{"compound": "PtVO4 (platinum vanadium oxide)", "space_group": "Cmmm", "method": "r²SCAN+U", "crystallographic density Dx [g cm⁻³]": 8.29, "E_hull (compound itself excluded from the hull) [meV/atom]": 6}
{"compound": "SrNdGaO4", "space_group": "I4mm", "method": "BEEF-vdW", "crystallographic density Dx [g cm⁻³]": 6.42, "E_hull (compound itself excluded from the hull) [meV/atom]": 66}
{"compound": "YPt2Zn4 intermetallic", "space_group": "P42/mnm", "method": "DFT (r2SCAN)", "crystallographic density Dx [g cm⁻³]": 10.50, "E_hull (compound itself excluded from the hull) [meV/atom]": -12, "cohesive energy [eV atom⁻¹]": 3.77, "electronic density of states at the Fermi level N(EF) [per eV per atom]": 0.33}
{"compound": "ZrTe4 (zirconium telluride)", "space_group": "P21/m", "method": "DFT (r2SCAN)", "crystallographic density Dx [g cm⁻³]": 5.58, "E_hull (compound itself excluded from the hull) [meV/atom]": 13, "cohesive energy [eV atom⁻¹]": 3.62}
{"compound": "Sc3IrAl3Si2 (scandium iridium aluminum silicide)", "space_group": "P-62m", "method": "DFT (r2SCAN)", "crystallographic density Dx [g cm⁻³]": 5.02, "E_hull (compound itself excluded from the hull) [meV/atom]": -48, "cohesive energy [eV atom⁻¹]": 5.30, "electronic density of states at the Fermi level N(EF) [per eV per atom]": 0.28}
{"compound": "Na2PdP (sodium palladium phosphide)", "space_group": "Cmcm", "method": "r²SCAN+rVV10", "crystallographic density Dx [g cm⁻³]": 3.85, "E_hull (compound itself excluded from the hull) [meV/atom]": 42, "cohesive energy [eV atom⁻¹]": 3.05, "electronic density of states at the Fermi level N(EF) [per eV per atom]": 0.53}
{"compound": "ZnIn2SnN4 (zinc indium tin nitride)", "space_group": "I-42m", "method": "DFT (r2SCAN)", "crystallographic density Dx [g cm⁻³]": 6.71, "E_hull (compound itself excluded from the hull) [meV/atom]": 20, "cohesive energy [eV atom⁻¹]": 3.66}
{"compound": "V3O6(AsO4)", "space_group": "P-1", "method": "r²SCAN+U", "crystallographic density Dx [g cm⁻³]": 3.26, "E_hull (compound itself excluded from the hull) [meV/atom]": 54}
{"compound": "TiAl4C4 (titanium aluminum carbide)", "space_group": "P-3m1", "method": "DFT (r2SCAN)", "crystallographic density Dx [g cm⁻³]": 3.38, "E_hull (compound itself excluded from the hull) [meV/atom]": 51, "cohesive energy [eV atom⁻¹]": 5.84, "electronic density of states at the Fermi level N(EF) [per eV per atom]": 0.14}
{"compound": "Ti2GaN (titanium gallium nitride)", "space_group": "P63/mmc", "lab value": "density = 5.75 g/cm³ (hexagonal, calculated from lattice parameters)", "method": "DFT (r2SCAN)", "crystallographic density Dx [g cm⁻³]": 5.78, "E_hull (compound itself excluded from the hull) [meV/atom]": -42, "cohesive energy [eV atom⁻¹]": 5.57, "electronic density of states at the Fermi level N(EF) [per eV per atom]": 0.41}
{"compound": "KHgAs", "space_group": "P63/mmc", "method": "r²SCAN+rVV10", "crystallographic density Dx [g cm⁻³]": 6.01, "E_hull (compound itself excluded from the hull) [meV/atom]": -39, "cohesive energy [eV atom⁻¹]": 2.02, "electronic density of states at the Fermi level N(EF) [per eV per atom]": 0.03}
{"compound": "GaNbO4 (gallium niobium oxide)", "space_group": "I41md", "method": "r²SCAN+U", "crystallographic density Dx [g cm⁻³]": 5.77, "E_hull (compound itself excluded from the hull) [meV/atom]": 52}
{"compound": "Mg2CrNb2O8 (magnesium chromium niobium oxide)", "space_group": "C2/c", "method": "DFT (r2SCAN)", "crystallographic density Dx [g cm⁻³]": 4.83, "E_hull (compound itself excluded from the hull) [meV/atom]": 71, "cohesive energy [eV atom⁻¹]": 6.06}
{"compound": "Cu2CdSiSe2S2", "space_group": "C2", "method": "DFT (r2SCAN)", "crystallographic density Dx [g cm⁻³]": 4.93, "E_hull (compound itself excluded from the hull) [meV/atom]": 12, "cohesive energy [eV atom⁻¹]": 3.61}
{"compound": "ordered Hf0.2Zr0.8N", "space_group": "I4/m", "method": "DFT (r2SCAN)", "crystallographic density Dx [g cm⁻³]": 8.52, "E_hull (compound itself excluded from the hull) [meV/atom]": 30, "cohesive energy [eV atom⁻¹]": 7.24, "electronic density of states at the Fermi level N(EF) [per eV per atom]": 0.32}
{"compound": "Y3NbO7", "space_group": "C2221", "method": "DFT (r2SCAN)", "crystallographic density Dx [g cm⁻³]": 5.35, "E_hull (compound itself excluded from the hull) [meV/atom]": 7, "cohesive energy [eV atom⁻¹]": 7.16}
{"compound": "LaNbSi3 (lanthanum niobium silicide)", "space_group": "P63/mmc", "method": "DFT (r2SCAN)", "crystallographic density Dx [g cm⁻³]": 5.37, "E_hull (compound itself excluded from the hull) [meV/atom]": 7, "cohesive energy [eV atom⁻¹]": 5.55, "electronic density of states at the Fermi level N(EF) [per eV per atom]": 0.51}
{"compound": "Ti3CuO (titanium copper oxide)", "space_group": "Cmcm", "method": "DFT (r2SCAN)", "crystallographic density Dx [g cm⁻³]": 5.71, "E_hull (compound itself excluded from the hull) [meV/atom]": 27, "cohesive energy [eV atom⁻¹]": 5.41, "electronic density of states at the Fermi level N(EF) [per eV per atom]": 0.74}
{"compound": "IrSb (iridium antimonide)", "space_group": "P63/mmc", "method": "r²SCAN+rVV10", "crystallographic density Dx [g cm⁻³]": 13.44, "E_hull (compound itself excluded from the hull) [meV/atom]": 102, "cohesive energy [eV atom⁻¹]": 5.36, "electronic density of states at the Fermi level N(EF) [per eV per atom]": 0.44}
{"compound": "MnSn4 intermetallic", "space_group": "I4/mmm", "method": "r²SCAN+rVV10", "crystallographic density Dx [g cm⁻³]": 7.02}
{"compound": "BaMg2Cu", "space_group": "Cmcm", "method": "DFT (r2SCAN)", "crystallographic density Dx [g cm⁻³]": 3.76, "E_hull (compound itself excluded from the hull) [meV/atom]": 35, "cohesive energy [eV atom⁻¹]": 2.41, "electronic density of states at the Fermi level N(EF) [per eV per atom]": 0.59}
{"compound": "Mg2GeO4", "space_group": "C2/m", "lab value": "Mg2GeO4 (olivine, Pnma): density = 4.029 g/cm³ (single crystal, 298 K)", "method": "DFT (r2SCAN)", "crystallographic density Dx [g cm⁻³]": 3.96, "E_hull (compound itself excluded from the hull) [meV/atom]": 181, "cohesive energy [eV atom⁻¹]": 5.05}
{"compound": "ordered Mg0.2Hg0.8Te", "space_group": "I-4", "method": "r²SCAN+rVV10", "crystallographic density Dx [g cm⁻³]": 7.06, "E_hull (compound itself excluded from the hull) [meV/atom]": 11, "cohesive energy [eV atom⁻¹]": 2.05}
{"compound": "TiW2Ge6 (titanium tungsten germanide)", "space_group": "C222", "method": "DFT (r2SCAN)", "crystallographic density Dx [g cm⁻³]": 10.30, "E_hull (compound itself excluded from the hull) [meV/atom]": 132, "cohesive energy [eV atom⁻¹]": 4.90, "electronic density of states at the Fermi level N(EF) [per eV per atom]": 0.30}
{"compound": "SrPtSn intermetallic", "space_group": "Pnma", "method": "r²SCAN+rVV10", "crystallographic density Dx [g cm⁻³]": 9.25, "E_hull (compound itself excluded from the hull) [meV/atom]": -43, "cohesive energy [eV atom⁻¹]": 4.78, "electronic density of states at the Fermi level N(EF) [per eV per atom]": 0.39}
{"compound": "Hf3Ta2B6", "space_group": "Cmmm", "method": "DFT (r2SCAN)", "crystallographic density Dx [g cm⁻³]": 12.72, "E_hull (compound itself excluded from the hull) [meV/atom]": 11, "cohesive energy [eV atom⁻¹]": 7.45, "electronic density of states at the Fermi level N(EF) [per eV per atom]": 0.24}
{"compound": "Cu2SiTe2S", "space_group": "Imm2", "method": "DFT (r2SCAN)", "crystallographic density Dx [g cm⁻³]": 5.37, "E_hull (compound itself excluded from the hull) [meV/atom]": 105, "cohesive energy [eV atom⁻¹]": 3.50, "electronic density of states at the Fermi level N(EF) [per eV per atom]": 0.20}
{"compound": "Sr2CaWO6", "space_group": "I4/m", "method": "DFT (r2SCAN)", "crystallographic density Dx [g cm⁻³]": 5.95, "E_hull (compound itself excluded from the hull) [meV/atom]": 17, "cohesive energy [eV atom⁻¹]": 6.10}
{"compound": "BaAs (barium arsenide)", "space_group": "P-62m", "method": "r²SCAN+rVV10", "crystallographic density Dx [g cm⁻³]": 4.92, "E_hull (compound itself excluded from the hull) [meV/atom]": 1, "cohesive energy [eV atom⁻¹]": 3.94}
{"compound": "MgCdGe2P4", "space_group": "I-4", "method": "r²SCAN+rVV10", "crystallographic density Dx [g cm⁻³]": 3.82, "E_hull (compound itself excluded from the hull) [meV/atom]": 4, "cohesive energy [eV atom⁻¹]": 3.46}
{"compound": "ordered In0.75Ga0.25Sb", "space_group": "I-42m", "method": "r²SCAN+rVV10", "crystallographic density Dx [g cm⁻³]": 5.67, "E_hull (compound itself excluded from the hull) [meV/atom]": 5, "cohesive energy [eV atom⁻¹]": 2.97}
{"compound": "HfTe5 (hafnium telluride)", "space_group": "Cmcm", "lab value": "density = 6.858 g/cm³ (X-ray lattice constants)", "method": "rev-vdW-DF2", "crystallographic density Dx [g cm⁻³]": 6.78, "E_hull (compound itself excluded from the hull) [meV/atom]": -4, "electronic density of states at the Fermi level N(EF) [per eV per atom]": 0.07}